Calculated properties

BeZnTe2(010) slab (space group No. 26), slab thickness = 21.4 Å
functional: WC
remark: doubtful: it includes the strain energy of another functional's geometry
surface energy σ: 0.35 J/m2

MnPt4Fe2Co3 (space group No. 10)
functional: N12
magnetic moment: 1.51 μB/atom

Sr2Sn(001) slab (space group No. 62), slab thickness = 15.0 Å
functional: HSEsol
calculated Eg^dir: 0.415 eV

MgYScAl (space group No. 216), neutral vacant Mg site (Vac_Mg), pure-element reservoirs, 32-atom supercell
functional: hybrid DFT (HSE06)
remark: doubtful: it includes the strain energy of another functional's geometry
formation enthalpy: 0.82 eV

Ti2TaSi6 (space group No. 21), neutral vacant Si site (Vac_Si) (10-fold site), pure-element reservoirs, 36-atom supercell
functional: hybrid DFT (HSE06)
remark: doubtful: it includes the strain energy of another functional's geometry
formation enthalpy: 3.06 eV

RbScHgBr6 (space group P312)
functional: hybrid DFT (HSE06)
mean atomic volume: 37.6 Å^3/atom

In3AlP2Sb2 (space group No. 6), Cd-for-In substitution (Cd_In) (site 3 of 3), site fraction 1/12
functional: DFT (LDA)
remark: doubtful: it includes the strain energy of another functional's geometry
ΔE_sub: 0.40 eV

MnSb4Se7 (space group C2/m), neutral Sb vacancy (6-fold site), 36-atom cell
functional: BEEF-vdW
remark: not the ground state; doubtful: the moment doesn't fit the electron count, so bands are partly filled on this k-mesh
calculated width of the largest electronic gap close to EF: 0.426 eV
calculated HOMO-LUMO energy gap ΔEHL: 0.000 eV